Boltzmann equation in r²SCAN, with Y's mass set to 157.2 predicts that Gd5Y3O12 (space group I212121) (temperature: 300, grain: 20, mass of: Y, mass: 157.2) has a mean width of the phonons, as a share of their frequency, at 300 K by the Boltzmann equation in r2SCAN, with one element's mass changed of 1.42 %, a share of the lattice thermal conductivity that is tunnelling between modes at 300 K by the Boltzmann equation in r2SCAN, with one element's mass changed of 6.87 %, a share of the heat-carrying phonons' scattering that is by four-phonon collisions at 300 K by the Boltzmann equation in r2SCAN, with one element's mass changed of 2.6 % and a free path beyond which half of the heat is carried at 300 K by the Boltzmann equation in r2SCAN, with one element's mass changed of 135.1 nm.